{"formula": "w-aluminium nitride", "case": "N-site C paired with H in an interstitial position, charge -1, spin 1/2, about Cs symmetry, nucleus: Al with 3 N at 1.90 to 1.91 Å and 1 C at 1.91 Å, 2.31 Å from the atom with the most spin, mean of 2 alike", "xc": "PBEsol on HSE06 geometries", "remark": "this charge is never the stable one", "quadrupole coupling eQVzz/h of ²⁷Al [MHz]": -7.76, "net spin on the atom (in its Voronoi cell) [electrons]": 0.011}
{"formula": "α-aluminum(III) oxide", "case": "H in an interstitial position, charge 0, spin 1/2, about S6 symmetry, nucleus: Al with 6 O at 1.89 to 1.97 Å and 1 H at 1.93 Å, 1.93 Å from the atom with the most spin, mean of 2 alike", "xc": "PBEsol on HSE06 geometries", "remark": "this charge is never the stable one", "quadrupole coupling eQVzz/h of ²⁷Al [MHz]": 0.29, "net spin on the atom (in its Voronoi cell) [electrons]": 0.007}
{"formula": "disilicon dinitride oxide", "sg": "Cmc2₁", "case": "Si-site Al, charge 0, spin 1/2, about C1 symmetry, nucleus: Al with 1 O at 1.69 Å and 3 N at 1.80 to 1.93 Å, part of the defect, 1.93 Å from the atom with the most spin", "xc": "r²SCAN on HSE06 geometries", "quadrupole coupling eQVzz/h of ²⁷Al [MHz]": 12.0, "net spin on the atom (in its Voronoi cell) [electrons]": -0.007}